Simulation summary

| compound | case | method | remark | Gibbs energy of the product complex relative to the separated reactants (25 °C) [kJ/mol] |
|---|---|---|---|---|
| the aqueous cleavage of the Si-O bond of Si(OSiH3)F2-OSiH3 (a cluster model of SiO2) by NH2O⁻ | 3 further explicit waters, etchant at 1 mol/L, associative path | PBE0-D3(BJ)/SMD//B3LYP-D4 | this method missed its lab check | -29.9 |
| the aqueous cleavage of the Ge-Ge bond of GeHF2-GeH3 (a cluster model of germanium) by HF2⁻ | 3 further explicit waters, etchant at 1 mol/L, associative path | PBE0-D3(BJ)/SMD//B3LYP-D4 | this method missed its lab check | 12.4 |